formula & space group & system & method & remark & result \\
\hline
MoTi$_{3}$N$_{2}$(1 1 0) surface & C2/m & film 11.3 angstroms in thickness & r2SCAN+SOC & - & surface energy γ 2.62 J/m^2 \\
Ca$_{4}$Sb$_{2}$N & - & (100)-cut slab, around 10 Å in thickness, indices relative to the ordered structure's axes, outermost Ca exchanged for Zn & r²SCAN & - & theoretical band gap 0.00 eV \\
MoWS$_{2}$Se$_{2}$ & Pmc2$_{1}$ & - & LDA & - & m$_{h}$* (harmonic average over directions) 0.865 m_e \\
HgZn$_{2}$MgSeTe$_{3}$ & Pm & - & GAM & - & average electron effective mass 0.07 m_e \\
Sn$_{4}$Si$_{12}$C$_{4}$Ge$_{11}$P & Cm & - & LDA & - & density of states N(E) averaged over approximately E$_{F}$ ± 0.4 eV 0.127 states/eV per atom \\
CaSn2S5 & Pmmn & sheet, 1 layer & N12 & - & ionisation energy 6.13 eV \\
MgInVCl6 & P312 & (11-20) surface, 6.3 Å film & r²SCAN & - & average nearest-neighbour interatomic distance 2.354 angstrom; film thickness measured between the outermost atomic centers 5.863 angstrom; closest atom–atom distance 2.212 angstrom \\
Al$_{4}$La & I4/mmm & - & r2SCAN+rVV10 & - & density of states N(E) averaged over approximately E$_{F}$ ± 0.4 eV 0.461 states/eV per atom \\
SnTi$_{2}$Ba$_{3}$O$_{9}$ & P$\bar{3}$m1 & Vac$_{Ba}^{0}$ (site 2 of 2), 30-atom supercell & SCAN & - & total spin moment per cell 2 μB; largest atomic spin magnetic moment 0.503 μB \\
In$_{8}$Cu$_{2}$Li$_{2}$AsP$_{3}$S$_{8}$ & Pm & - & HSE & - & theoretical band gap 1.30 eV \\
NiMo$_{7}$ & Im$\bar{3}$m & Pt$_{Ni}$, 1/4 substitution & HSE & - & density of states N(E) averaged over approximately E$_{F}$ ± 0.4 eV 0.602 states/eV per atom \\
WMoGe4 & P4/mmm & (110) surface, 7.0 Å film & GGA-PBEsol & - & density of states N(E) averaged over approximately E$_{F}$ ± 0.2 eV 0.758 states/eV per atom \\
L12 CrPt3 & Pm-3m & (111) surface, 6.7 Å film & r²SCAN & doubtful & work function φ 5.30 eV \\
Ir$_{2}$Mo(0 0 1) surface & Cmcm & film 10.9 angstroms in thickness & GGA-PBEsol & - & surface energy γ 3.02 J/m^2 \\
MoReV$_{2}$S$_{8}$ & Pmm2 & Mo$_{V}^{0}$ (site 1 of 2), 24-atom supercell & PBEsol+DMFT & doubtful: differences from other cells or methods may come from unequal k-meshes, smearings or other settings & long-time d-shell moment in the paramagnet (maximum over sites) 0.085 μB; max. d-shell μ$_{inst}$ 1.776 μB \\
Cu$_{2}$PS$_{4}$(1 0 1) surface & I$\bar{4}$2m & film 13.8 angstroms in thickness & PBEsol+D3(BJ) & - & density of states N(E) averaged over approximately E$_{F}$ ± 0.2 eV 0.886 states/eV per atom \\
Tl$_{5}$Cl$_{3}$Br$_{2}$(0 1 0) surface & C2/m & film 8.8 angstroms in thickness & HSE & - & ionisation energy 6.00 eV \\
PdTa$_{3}$ & Cmmm & - & PET-OMat-S (machine-learned potential) & - & cell volume per atom 17.4 A^3/atom \\
VMoS$_{2}$Se$_{2}$ & P$\bar{6}$m2 & - & PBEsol+DMFT & - & long-time d-shell moment in the paramagnet (maximum over sites) 0.539 μB; max. d-shell μ$_{inst}$ 1.829 μB \\
SnCu$_{2}$Cl$_{6}$ & R3 & 2D sheet, 4 layers thick & r2SCAN+rVV10 & doubtful & ionisation energy 5.83 eV \\
RhCr$_{2}$ & Fd$\bar{3}$m & Ni$_{Cr}$, 1/16 substitution & PBEsol+DMFT & - & long-time d-shell moment in the paramagnet (maximum over sites) 0.234 μB; max. d-shell μ$_{inst}$ 1.973 μB \\
Na2SnICl3 & Amm2 & - & GGA-PBEsol & doubtful & static ε$_{r}$ 12.8 \\
Nb$_{3}$Si$_{2}$ & P4/mbm & Pt$_{Si}$, 1/12 substitution & HSEsol & - & density of states N(E) averaged over approximately E$_{F}$ ± 0.4 eV 0.365 states/eV per atom \\
Mo$_{2}$WS$_{3}$Se$_{3}$ & P3m1 & S$_{Mo}^{0}$ (next to 3 S and 3 Se), 36-atom host supercell, chemical potentials taken from the elemental phases & r2SCAN+D3(BJ) & - & defect formation enthalpy ΔH$_{f}$ 6.13 eV \\
KAsS3 & P21 & neutral As vacancy, 30-atom cell & r²SCAN & - & total spin moment per cell 1 μB; largest atomic spin magnetic moment 0.255 μB \\
Ni$_{5}$Mn(0 1 0) surface & Cmmm & film 5.2 angstroms in thickness & r²SCAN & doubtful & surface energy γ 2.54 J/m^2 \\
DyLiCs$_{2}$Br$_{6}$ & P4/mmm & - & SOGGA11 & - & magnetic moment 0.50 μB per atom \\
Mo$_{3}$Ta$_{4}$ & R$\bar{3}$m & - & optB88-vdW & doubtful: it includes the strain energy of another functional's geometry & formation enthalpy -0.18 eV/atom \\
RuCaBN & P4/nmm & C$_{N}$, 1/8 substitution & HSE & - & density of states N(E) averaged over approximately E$_{F}$ ± 0.4 eV 0.396 states/eV per atom \\
Al$_{2}$NbTi & P4/mmm & Ta$_{Nb}$, 1/8 substitution & HSE & - & density of states N(E) averaged over approximately E$_{F}$ ± 0.4 eV 0.435 states/eV per atom \\
AgAuPdSc & I$\bar{4}$m2 & H$_{i}^{0}$, 32-atom host supercell, chemical potentials taken from the elemental phases & GAM & doubtful: it includes the strain energy of another functional's geometry & defect formation enthalpy ΔH$_{f}$ 0.45 eV \\
SnCa$_{3}$F$_{2}$ & Cmcm & Na$_{Ca}$ (4-fold site), 1/12 substitution & GGA-PBEsol & - & total spin moment per cell 0.941 μB; largest atomic spin magnetic moment 0.112 μB \\